Computed values

[ωB97M-V/SMD//B3LYP-D4] aqueous cleavage of the Si-O bond of Si(OH)F2-OH by F⁻ with NH4⁺, extra explicit H2O: 3, etchant: 1 mol/L, preassociated, mechanism: associative (remark: this method missed its lab check): electronic energy of the exit-channel complex relative to the separated-reactant asymptote = -46.7 kJ mol⁻¹
[ωB97M-V/SMD//B3LYP-D4] oxalic acid cleavage of the Hf-O bond in Hf(OH)3-OHf(OH)3, a cluster model of HfO2, in aqueous solution, 3 additional explicit H₂O, etchant at 1 mol L⁻¹, path starting with binding of the new group at the metal center (remark: this method missed its lab check; includes the metal's uptake of water; the metal may hold too few waters; forms with a further bridge, which can be much lower, were left out): electronic energy of the exit-channel complex relative to the separated-reactant asymptote = -238.3 kJ mol⁻¹
[ωB97M-V/SMD//B3LYP-D4] hydrolytic cleavage of the silicon–oxygen bond of the SiO2 model compound Si(OSiH3)F2-OSiH3 by H2O in an aqueous medium, 1 extra explicit H2O, pure water with no added etchant, stepwise via adduct (remark: this method missed its lab check): electronic energy of the exit-channel complex relative to the separated-reactant asymptote = -20.4 kJ mol⁻¹